With r2SCAN meta-GGA, we obtain for Mn7Si2B6(110) surface (Pmmn) a specific surface energy of 2.2 J/m2.

With r2SCAN meta-GGA, we obtain for the (20-1) surface of Zr3Ru2OsB3 (P2/m) a specific surface energy of 2.9 J/m2.

With r2SCAN meta-GGA, we obtain for NiZrSi (Pnma) (elements: metals) a lowest energy change on exchanging the positions of two dissimilar atoms of 2.34 eV.

Calculations on VGaBe2N4(112) surface (I-42m) with r2SCAN meta-GGA yield a specific surface energy of 2.1 J/m2.

Calculations on Cu2BaO4 (P4/mbm) with r2SCAN+U yield a Wulff-averaged surface energy of 0.51 J/m2, a largest {hkl} Wulff area fraction of 85 %, a Wulff shape flatness of 1, an elongation of the Wulff shape of 3.34 and a formation energy E_f of 5 nm NPs of -1.272 eV/atom.

With r2SCAN meta-GGA, we obtain for Ta9Cr3S16(0001) surface (P-3m1) (remark: on (0001), next to Ta) a dissociation barrier of adsorbed CH4 (r2SCAN) of 0.32 eV, a r2SCAN transition-state energy for CH4 dissociation of -0.17 eV and a r2SCAN energy of CH4 fragments coadsorbed on neighboring sites of -1.47 eV.

Calculations on NaInTe2 (I-42d) with HSE06+D3 yield a formation enthalpy of -0.6 eV/atom.

Calculations on KSc5O2 (P-6m2) with r2SCAN meta-GGA yield a formation enthalpy of -1.4 eV/atom.

Calculations on Co2Mg5O8 (Immm) with r2SCAN+U yield a rigidity modulus of 106 GPa and an E of 259 GPa.

Calculations on Ti3K2Sb2Te2 (P-3m1) with r2SCAN+rVV10 (remark: the magnetic order is undecided) yield a maximum local magnetic moment of 0.66 μB, a saturation magnetization of 0.05 T, a modulus of the electron spin polarization P(E_F) of 51 % and an energy gain of the FM state over the most stable alternative spin configuration of 0.0 meV per magnetic atom.

With HSE06 hybrid DFT, we obtain for Gd20O23(O2)7 (C2/m) a computed direct gap E_g^dir of 4.71 eV.

Calculations on Sc2LiC (P3m1) with r2SCAN meta-GGA (remark: the magnetic order is undecided) yield a maximum local magnetic moment of 0.50 μB, a saturation magnetization of 0.13 T and a modulus of the electron spin polarization P(E_F) of 16 %.